[transition-state theory on r²SCAN+rVV10] methylated amorphous SiO2 (a model of SiOCH), with 2.8 Si-CH3 and 1.4 OH per nm², tricarbonyl(2,3-dimethylbutadiene)ruthenium adsorbed on a full inhibitor layer of bis(dimethylamino)dimethylsilane (bound by SiMe2(NMe2)2 + H* → SiC4H12N* + C2H7N; 0.7 per nm²), 1.45 nm² cell, gas at 10 Pa (remark: not checked against measurements; one patch of a glass that a learned potential made; the slab may have a lower form; with estimated vibrations): log10 of the equilibrium fractional coverage by the intact molecule, ignoring reactions (250 °C) = -9.5
[ωB97X-D3(BJ)] gas-phase reaction CoCp(CO)2 + SiCl(OSiH3)3 → CoCl(CO)2 + Si(OSiH3)3(cyclo[CHCHCHCHCH]), second reactant: a molecular model of a chloride; surface modeled: silica: reaction entropy at 298 K and 1 bar = 11.2 J/(mol K), zero-point contribution to the reaction enthalpy = -8.3 kJ/mol
[transition-state theory on r²SCAN+rVV10] clean Ru(0001), reaction MoO2Cl2 → MoO2Cl* + Cl* at a full inhibitor layer of bis(dimethylamino)dimethylsilane (bound by SiMe2(NMe2)2 → SiC6H17N2* + ½ H2; 1.9 per nm²), less one molecule per cell,, 1.57 nm² supercell, gas pressure 10 Pa (remark: not checked against measurements; an upper limit; with estimated vibrations): log10 of the net rate per site in s⁻¹, ignoring competing reactions (250 °C) = 4.2, log10 of the net rate per site in s⁻¹, ignoring competing reactions (400 °C) = 4.2, log10 of the net rate per site in s⁻¹, ignoring competing reactions (550 °C) = 4.1
[ωB97M-V//ωB97X-D3(BJ)] gaseous WF3, name: tungsten trifluoride (remark: a ground state's spin is unsure): ground-state spin multiplicity = 4
[HSE06 + Boltzmann transport with a constant mean free path] D0a MoNi3, r²SCAN geometry, a < c < b setting (remark: the same calculation in r2SCAN missed its lab check; a component's sign depends on the scattering that is assumed; so anisotropic that a polycrystal's value can lie far from the mean): ordinary weak-field Hall coefficient at 295 K (negative if electron-like) (field along a) = 0.305 ×10⁻¹⁰ m³/C, ordinary weak-field Hall coefficient at 295 K (negative if electron-like) (field along b) = 1.21 ×10⁻¹⁰ m³/C, ordinary weak-field Hall coefficient at 295 K (negative if electron-like) (field along c) = -0.008 ×10⁻¹⁰ m³/C, ordinary weak-field Hall coefficient at 295 K (negative if electron-like) (averaged over directions) = 0.503 ×10⁻¹⁰ m³/C
[r²SCAN+rVV10] Ti on Mo's site in free-standing monolayer 2H-MoSe2 (remark: such values missed their lab check): transition level above valence band (+1/0) = -0.14 eV, transition level below conduction band (+1/0) = 1.71 eV, transition level relative to the vacuum level (+1/0) = -5.72 eV, transition level above valence band (0/-1) = 0.64 eV, transition level below conduction band (0/-1) = 0.93 eV, transition level relative to the vacuum level (0/-1) = -4.94 eV
[HISS] 4H-SiC (P63mc), Ag on Si's site, on the hexagonal site of Si, net spin 2 μB at charge +1 and 3 μB at charge 0 (remark: such values missed their lab check): relaxation energy (charge +1, from the geometry of charge 0) = 0.23 eV, Huang Rhys factor (charge +1, from the geometry of charge 0) = 3.5, effective phonon energy (charge +1, along the +1/0 configuration coordinate) = 50 meV, relaxation energy (charge 0, from the geometry of charge +1) = 0.24 eV, Huang Rhys factor (charge 0, from the geometry of charge +1) = 3.5, effective phonon energy (charge 0, along the +1/0 configuration coordinate) = 52 meV
[LAK] interstitial O in a stack of monoclinic HfO2(001) between Ti3AlC(001) electrodes, 2.1 Å from the electrode's outer plane at interface 2, 7.5×10¹³ per cm² (remark: one site in one model; includes a wider rearrangement of the stack; only its sign was checked against measurements): shift of the electron barrier (positive if the effective work function rises) = 0.06 eV
[r²SCAN] carbon (C) (Fd-3m), uniaxial strain ε_zz, z ⊥ (100), ε_xx = ε_yy = ε_xy = 0: lowest phonon frequency (over a small supercell's wavevectors without the translations, negative if imaginary, at 21% tensile strain) = 15.44 THz, lowest phonon frequency (over a small supercell's wavevectors without the translations, negative if imaginary, at 30% tensile strain) = 8.43 THz
[r²SCAN] monoclinic hafnium(IV) oxide (P2_1/c), Mo replacing Hf, net spin moment: 1 μB for charge +1, 2 μB for charge 0 (remark: such barriers missed their lab check, and real ones can be far lower): classical capture barrier from the configuration-coordinate curves (electron capture at charge +1) = 0.68 eV, Marcus capture barrier (electron capture at charge +1) = 0.74 eV
[harmonic transition-state theory on RPBE//rev-vdW-DF2] surface reaction AlF* ⟶ Al* + F* on the Al/Co-terminated CoAl(110) slab: log10 of the forward rate constant in s⁻¹ (200 °C) = -5.6, log10 of the forward rate constant in s⁻¹ (300 °C) = -2.4, log10 of the forward rate constant in s⁻¹ (400 °C) = -0.2, log10 of the backward rate constant in s⁻¹ (300 °C, per site at unit coverages) = 12.1, log10 of the reaction probability per collision from the gas (300 °C) = 0.0
[PBEsol] single W adatom on W(110) with 25% of the surface-layer atoms replaced by Sb (remark: the same calculation in r2SCAN+rVV10 missed its lab check on metal adatoms; the adatom is metastable, as it's lower once it enters or rearranges the surface; the adatom is partly embedded, or the surface buckles under it; the added element's arrangement is assumed): adsorption energy from the free atom (negative if bound) = -6.493 eV
[r²SCAN ΔSCF] alpha-tin(II) oxide (P4/nmm), H-H pair (H_i–H_i), charge 0, atom: O with 4 Sn at 2.19 to 2.25 Å, 2.3 Å from the defect (remark: such values missed their lab check): core-level O 1s binding-energy shift (relative to the perfect crystal) = -0.09 eV, initial-state part of the O 1s shift (relative to the perfect crystal) = -0.07 eV, final-state (screening) part of the O 1s shift (relative to the perfect crystal) = -0.02 eV
[scalar-relativistic r²SCAN] single gas-phase pair of neutral Sr and Mo atoms, lowest electronic state found, classical scattering, repulsive part of the potential, Sr projectile on a stationary Mo target, lab-frame energy (remark: not checked against measurements): nuclear stopping cross section (at 191 eV) = 458 eV Å², nuclear stopping cross section (at 574 eV) = 879 eV Å², nuclear stopping cross section (at 1913 eV) = 1600 eV Å², nuclear stopping cross section (at 5740 eV) = 2480 eV Å²
[ωB97M-V/C-PCM//B3LYP-D4] the aqueous cleavage of the Si-Si bond of Si(OH)3-SiH3 (a cluster model of silicon) by HF, 3 further explicit waters, etchant at 1 mol/L, associative path (remark: this method missed its lab check; the change with temperature is unreliable): log10 of the Eyring rate per bond in s⁻¹ (80 °C, 1 mol/L of etchant) = -0.4
[r²SCAN with half a core hole] low-density non-crystalline InGaZnO4 (mass density 4.75 g/cm³), O atom (of a hydroxyl; neighbours Ga at 1.92 Å (which has 4 O), In at 2.15 Å (5 O); H at 0.973 Å; 0.97 Å from the defect) at interstitial H (charge +1; as a hydroxyl; nearest metals Ga at 2.6 Å, In at 2.8 Å, Ga at 2.9 Å, Zn at 3.0 Å and Zn at 3.4 Å), broadening = 1 eV, energy calibrated to expt. ZnO peak (remark: not checked against measurements; a learned potential made the glass): peak cross-section of the O K-edge absorption (1st of 2 peaks) = 1.55 Mb, peak cross-section of the O K-edge absorption (2nd of 2 peaks) = 0.52 Mb
[HSE06+D3(BJ)] Cl on S's site with added H near the interface of amorphous HfO2 on monolayer MoS2, d = 1.3 Å from interface 1 into ML MoS2 (remark: one site in one model; one charge is only metastable; this method missed its lab check): transition level above valence band of monolayer MoS2 (0/-1) = 2.33 eV, transition level above valence band of monolayer MoS2 (-1/-2) = 2.49 eV
[r²SCAN+rVV10] 8-formula-unit perovskite CaTiO3 cell containing 2 H in interstitial positions and 1 vacant Ca site, lowest-energy configuration found, zero stress, space group P1 (remark: not checked against measurements): effective coordination number of Ti = 5.6, largest displacement of Ti from its ideal site = 0.18 Å, largest displacement of O from its ideal site = 0.58 Å, mean bond length of H = 0.969 Å, shortest bond of H = 0.968 Å, effective coordination number of H = 1
[HSE06-D3(BJ)//r²SCAN+rVV10] hydroxylated monoclinic ZrO2(-111) with 4.5 bridging OH nm⁻², reaction C6H11* + H2O → C6H12O + H* at a full inhibitor layer of 3-hexyne (bound by hexyne + H* → C6H11*; 3.0 per nm²), surface cell area 1.33 nm² (remark: r2SCAN+rVV10 missed its lab check on layers' densities and losses; a higher saddle may lie on the way): activation barrier (from the adsorbed state) = 2.82 eV, transition-state energy (relative to the separated reactants) = 1.63 eV
[HSE06 on r²SCAN+rVV10 geometries] Hf0.5Zr0.5O2:(Gd,Nb) in the polar Pca2₁ phase, on 12.5% and 12.5% of cation sites respectively, zero external stress, single Hf12Zr12Gd4Nb4O64 SQS cell, concerted ferroelectric switching via tetragonal geometry (remark: 4f levels left out): computed band gap (at the transition state) = 4.7 eV
[r²SCAN+rVV10] disordered RuO2 layer on Ru(0001), with 3.8 OH per nm² (a model of ruthenium's native oxide), reaction HfCl4 → HfCl3* + Cl* at a full inhibitor layer of bis(dimethylamino)dimethylsilane (bound by SiMe2(NMe2)2 + H* → SiC4H12N* + C2H7N; 1.9 per nm²), less one molecule per cell,, 1.57 nm² cell (remark: one patch of a glass that a learned potential made): Bader charge of the reacting Ru atom at the transition state = 1.21 e, Bader charge of the reacting O atom at the transition state = -1.07 e, Bader charge of the reacting Hf atom at the transition state = 2.55 e, Bader charge of the reacting Cl atom at the transition state = -0.68 e
[TASK] interstitial hydrogen near the SiO2-on-Si0.5Ge0.5(001) interface, Si0.5Ge0.5 strained to Si, 2.1 Å into the Si0.5Ge0.5 from interface 1, 2 Si neighbours at charge +1, 1 Si at charge -1 (remark: one site in one model; includes a wider rearrangement of the stack; its depth differs with its charge; the same calculation in HSE06 missed its lab check): effective correlation energy U (charge 0) = -0.28 eV
[r²SCAN ΔSCF] amorphous ternary oxide containing indium and gallium in a mole ratio of 1 to 1, nearest metal to an H on metal at an O vacancy holding one H (charge -1; with two electrons trapped on metals) (remark: not checked against measurements; a learned potential made the glass; some sites may ionize in a larger cell; most sites are probably less stable than at charge +1): scatter (1σ) of the core-level Ga 2p binding-energy shift (over 7 sites where that is Ga) = 0.16 eV
[PBEsol] cobalt monosilicide (CoSi) (P2_13), Si lattice sites left vacant at random, 6% Si-site defects, equivalent to 3.1 in every 100 lattice sites, spins initialized ferromagnetically: typical distance from Si to the nearest Si = 2.69 Å, typical distance from Si to the nearest Co = 2.27 Å, typical distance from Co to the nearest Co = 2.66 Å